LDA+SOC gives a (110) slab of MgSc2Mn [#123] (4.5 Å film) an average DOS within approximately ±0.2 eV of the Fermi level of 1.270 states/eV per atom, a maximum spin magnetic moment on a single atom of 2.042 Bohr magnetons and a max. abs. orbital moment on a single atom of 0.011 Bohr magnetons.
SevenNet-l3i5 (machine-learned potential) predicts that Fe_Ni in L21 VNi2Al (1 in 16) has a substitution energy E_sub of -0.09 eV.
r²SCAN+rVV10 predicts that v_Rb× (6-fold site) in Rb4PbBr6 [#167] (44-atom cell) has a net spin magnetisation per cell of 1 Bohr magnetons and a maximum spin magnetic moment on a single atom of 0.072 Bohr magnetons.
When CdSiAs2 (I-42d) is measured, the band gap is 1.52 eV (chalcopyrite, 300 K, direct, undoped). r²SCAN+D4 gives chalcopyrite CdSiAs2 [I-42d] a calculated VBM–CBM gap of 1.08 eV.
OFR2 gives a neutral Au vacancy (next to 8 Au and 4 Pd) in PdAu6Cu [P4/mmm] (32-atom cell, from the pure elements) (remark: doubtful: it includes the strain energy of another functional's geometry) a ΔEf of 1.07 eV.
DD-r²SCANH gives Ga_Pb in CsAgPbF6 [#149] (25% Ga) (remark: doubtful) a calculated widest DOS gap near the Fermi level EF of 2.648 eV.
DFT (PBEsol) gives YAuO2 [#166] a mh* (harmonic average over directions) of 0.515 mₑ, a G_Hill of 28.68 GPa, an E_VRH of 79.96 GPa, a C11 of 177.0 GPa and a C12 of 68.42 GPa.
r2SCAN meta-GGA predicts that a (10-10) slab of MoPt5 [#189] (4.1 Å film) has an average DOS within approximately ±0.2 eV of the Fermi level of 1.546 states/eV per atom.
rVV10 gives v_Se× in Zr3Se2Te4 [#164] (36-atom cell, from the pure elements) a ΔEf of 3.51 eV.
HSE06 hybrid DFT gives a (0001) slab of Pd2TeSe6 [#162] (9.7 Å film) a calculated VBM–CBM gap of 0.00 eV.
r2SCAN meta-GGA predicts that a (10-10) slab of Zr3IrRh2Zn3 [#189] (6.3 Å film) has a surface energy σ of 1.97 J/m2.
DFT (PBEsol) gives S_O in trigonal LiNbO3 (1 in 24) a substitution energy E_sub of 4.06 eV.